Simulation summary

| Crystal | Space group | Case | Theory | Work function Φ [eV] |
|---|---|---|---|---|
| (010)-oriented V3SiC surface | Cmcm | terminated by 2 Si over 2 V | r2SCAN | 4.98 |
| (001)-oriented LaRhIn2 surface | Cmcm | terminated by In over LaRh | r2SCAN | 4.01 |
| (100)-oriented CrMnIr2 surface | P4/mmm | terminated by MnIr over CrIr | r2SCAN | 4.80 |
| ScCo2Si2 | I4/mmm | (103) surface, ending in Co over Si | r2SCAN | 4.46 |
| (100)-oriented Hf2Ta2C3 surface | C2/m | terminated by half a plane of C over Hf | r2SCAN | 5.17 |
| (10-10)-oriented BaIrAl9 surface | P63/mmc | terminated by 2 Ba over Al | r2SCAN | 2.09 |
| DyCrO4 | I41/amd | (110) surface, ending in 2 O over DyCr | r2SCAN | 5.02 |
| La2CoSi3 | P6/mmm | (10-10) surface, ending in half a plane of La over 2 Si | r2SCAN | 2.68 |
| (100)-oriented ZrNi4Sn surface | F-43m | terminated by half a plane of Zr over 2 Ni | r2SCAN | 3.82 |
| (100)-oriented Au2PdIn surface | P4/mmm | terminated by AuIn over AuPd | r2SCAN | 4.47 |
| (101)-oriented Zr2NbZn surface | P4/mmm | terminated by Zr over Zn | r2SCAN | 3.36 |
| (01-111)-oriented NiPtF2 surface | R-3m | terminated by Pt over F | r²SCAN+rVV10 | 5.32 |
| Nb5Se4 | I4/m | (110) surface, ending in Se over Nb | r2SCAN | 3.73 |
| (001)-oriented Hf2NiAl8 surface | P4/mmm | terminated by 2 Al over Ni | r2SCAN | 3.68 |
| Hf2Ti2N3 | C2/m | (100) surface, ending in N over Hf | r2SCAN | 5.13 |
| (0001)-oriented 211 MAX phase V2AlC surface | - | terminated by V over C | r2SCAN | 4.81 |